TASK predicts that O vacancy with added Cl near the amorphous HfO2/amorphous In2O3 interface (2.4 angstroms inside the In2O3 (amorphous) from interface 1) (remark: one site in one model; shallow levels aren't counted; includes a wider rearrangement of the stack) has a thermodynamically stable charge state with EF at the valence band maximum of amorphous In2O3 of 3 e and a stable charge state at the CBM of amorphous In2O3 of 1 e.
RPBE//rev-vdW-DF2 predicts that TaSi2 (10-12) in P6422, #181 (outer planes as cut: Si2/Si/TaSi/Ta at depths of 0.0/0.5/0.9/1.3 Å) (remark: not checked against measurements) has a surface energy γ (at mid-range chemical potentials) of 1.7 J/m^2.
rev-vdW-DF2 predicts that N2H4(ads) on Mo(110) precovered with cyclopentadienyl (Cp) groups at 1.7 per nm² (periodic surface cell of 1.75 square nanometres) has a d(N_ads–Mo_surf), shortest of 2.28 Å, a N-H bond length of the adsorbed species of 1.03 Å and a r(N–N) within the adsorbate of 1.46 Å.
DD-PBE0 on r2SCAN geometries predicts that an extra Al atom in densified amorphous SiO2 (charge q = +2, EF − E_VBM = Eg/2, mean of the per-cell minimum-energy sites) (remark: not checked against measurements; the glass is a bond-switching model) has a solution energy referenced to the isolated Al atom of -1.96 eV.
optB88-vdW//r2SCAN+rVV10 predicts that the reaction O-H* + SiH2I2 → O-SiH2I* + HI on amorphous SiO2 with 4.1 OH/nm² (1.45 nm² periodic slab model) (remark: r2SCAN+rVV10 missed its lab check on barriers; one patch of a glass that a learned potential made; the slab has a lower form) has an activation barrier relative to the adsorbed state of 1.04 eV and a ΔE‡ relative to the separated reactants of 0.14 eV.
r2SCAN with HSE06 band edges gives a Ru atom occupying a Si lattice site in zincblende Ge0.5Si0.5 (remark: a further charge may be stable; a charge may not be stable) a q_max (stable charge states) of 0.00 e and a lowest stable defect charge state of -1 e.
r2SCAN+rVV10 predicts that 2,2,6,6-tetramethyl-3,5-heptanedione (enol) adsorbed on W(110), with half a layer of O in threefold hollows (2×1) (0.59 intact molecules per nm²) (remark: not checked against measurements) has an electronic adsorption energy ΔE_ads, exothermic negative of -1.22 eV.
r2SCAN+rVV10 predicts that BH3 on a clean germanium (100) surface, p(2×2) reconstruction with asymmetric (buckled) dimers (0.78 intact molecules per nm²) has a net Bader charge of the adsorbate of -0.32 e and a ΔE_vac on adsorption of 0.16 eV.
r2SCAN-D4/SMD//B3LYP-D4 gives aqueous-phase Si–Si bond scission in the SiH2(SiH3)-SiH3 cluster model of Si through acid hydrolysis by H3O⁺ (with 3 extra water molecules treated explicitly, 1 mol L⁻¹ etchant, direct pathway involving no adduct) (remark: this method missed its lab check; probably too high, as the hydronium must stay beside the bond) a Gibbs free energy of the reactant complex relative to the separated reactants at 25 °C of 36.3 kJ mol⁻¹, a ΔG‡ relative to separated reactants (Si-O forming, Si-Si breaking, 2 H transfers, 25 °C) of 168.4 kJ mol⁻¹ and a ΔGPC relative to isolated reactants (T = 25 °C) of -12.6 kJ mol⁻¹.
PBEsol on r2SCAN+rVV10 geometries gives a tetragonal BaTiO3(001) film (space group P4mm) between two short-circuited RuO2-terminated SrRuO3(001) electrodes (film: 21 cation layers, termination: BaO, electrodes: SrRuO3 (cubic perovskite) strained to the film, model: abrupt single-domain) (remark: not checked against measurements; sensitive to spin; a band edge is near the Fermi level in r2SCAN+rVV10, so carriers may spill into the film) an Ez in the film (+z along the out-of-plane polarization) of -1.9 MV/cm.
PBE0-D3(BJ)//ωB97X-D3(BJ) predicts that gaseous Hf(MeCp)Me(OMe)⁻ (singlet, anion of: methoxo(methyl)(methylcyclopentadienyl)hafnium) (remark: more diffuse functions might bind the anion more) has a triplet energy relative to the singlet (without ZPE) of 0.31 eV.
r2SCAN gives an O atom (bonded to 2 In and 2 Zn; 2.57 Å from the defect) at an O vacancy holding one H (charge -1; as H on metal; the missing O was bonded to 2 In, 1 Ga and 1 Zn; nearest metals Zn at 1.8 Å, In at 1.8 Å, Ga at 1.9 Å, In at 2.7 Å and Ga at 3.3 Å) in amorphous InGaZnO4 (cooled at 270 K/ps) (remark: such values missed their lab check; a learned potential made the glass; it may ionize in a larger cell; metals trap two of the electrons, and in HSE06 such forms are almost never as stable as charge +1; includes a lasting rearrangement of the glass) an electric quadrupole coupling constant C_Q of the O-17 nucleus of 4.67 MHz and an electric-field-gradient (EFG) asymmetry η of 0.55.